{"compound": "reaction MoO2Cl2(g) + CH3OH(g) → Mo(s) + HCHO(g) + O2(g) + 2 HCl(g)", "method": "rev-vdW-DF2", "remark": "this method missed its lab check, putting depositions too far uphill", "ΔE_el for the reaction [eV]": 6.52, "Δ_rG at 200 °C, p_i = 1 bar for every gas [eV]": 5.01, "Δ_rG at 300 °C, p_i = 1 bar for every gas [eV]": 4.75, "Δ_rG at 400 °C, p_i = 1 bar for every gas [eV]": 4.49}
{"compound": "the reaction Ir(MeCp)(chd)(g) + 41/3 O2(g) → Ir(s) + 12 CO2(g) + 25/6 H2(g) + 10/3 H2O(g)", "system": "chd: 1,3-cyclohexadiene", "method": "rev-vdW-DF2", "remark": "this method missed its lab check, putting depositions too far uphill", "ΔE_el for the reaction [eV]": -56.07, "Δ_rG at 200 °C, p_i = 1 bar for every gas [eV]": -59.11, "Δ_rG at 300 °C, p_i = 1 bar for every gas [eV]": -59.67, "Δ_rG at 400 °C, p_i = 1 bar for every gas [eV]": -60.25}